DFT results

Compound & Symmetry & System & Functional & Remark & Result \\
\hline
In₂GaSe₄ & P3m1, no. 156 & - & optB88-vdW & - & near-Fermi-level density of states (DOS, window half-width ≈ 0.2 eV) 0.438 states/eV per atom \\
C54 TiSi2 & Fddd & (001) surface, 10.6 Å film & GGA-PBE & - & near-Fermi-level density of states (DOS, window half-width ≈ 0.2 eV) 0.590 states/eV per atom \\
NiCu₂ & Immm, no. 71 & (110) facet, film thickness 10.2 Å & r²SCAN & doubtful & near-Fermi-level density of states (DOS, window half-width ≈ 0.2 eV) 0.622 states/eV per atom \\
D019 MoRh3 & P63/mmc & - & GGA-PBEsol & - & near-Fermi-level density of states (DOS, window half-width ≈ 0.2 eV) 0.842 states/eV per atom \\
ordered W₀.₅Mo₀.₅ & Cmmm, no. 65 & (010) facet, film thickness 4.5 Å & GGA-PBE & - & near-Fermi-level density of states (DOS, window half-width ≈ 0.2 eV) 1.062 states/eV per atom \\
molybdenum mononitride (MoN) & P6₃/mmc, no. 194 & - & vdW-DF-cx & - & near-Fermi-level density of states (DOS, window half-width ≈ 0.2 eV) 0.397 states/eV per atom \\
θ-Al₂Cu & I4/mcm, no. 140 & (101) facet, film thickness 5.6 Å & GGA-PBEsol & - & near-Fermi-level density of states (DOS, window half-width ≈ 0.2 eV) 0.318 states/eV per atom \\
NiAuCu₂In₂ & P3m1, no. 156 & (112̄0) facet, film thickness 4.4 Å & r²SCAN & - & near-Fermi-level density of states (DOS, window half-width ≈ 0.2 eV) 0.429 states/eV per atom \\
rock-salt ZrC & Fm-3m & - & r²SCAN & - & near-Fermi-level density of states (DOS, window half-width ≈ 0.2 eV) 0.134 states/eV per atom \\
MnFeNi₂ & I4̄m2, no. 119 & - & DFT-LDA & not the ground state & near-Fermi-level density of states (DOS, window half-width ≈ 0.2 eV) 1.600 states/eV per atom; average band velocity magnitude at E_F 2.061 10⁵ m/s; spin polarization P close to the Fermi level -1.08 %; maximum site-projected spin moment 0.671 μB \\
C49 zirconium disilicide & - & - & AM05 & - & near-Fermi-level density of states (DOS, window half-width ≈ 0.2 eV) 0.236 states/eV per atom \\
PdAu₂ & I4/mmm, no. 139 & (001) facet, film thickness 6.0 Å & GGA-PBEsol & doubtful: the k-mesh, or the interpolation on it, may be too coarse & near-Fermi-level density of states (DOS, window half-width ≈ 0.2 eV) 0.444 states/eV per atom \\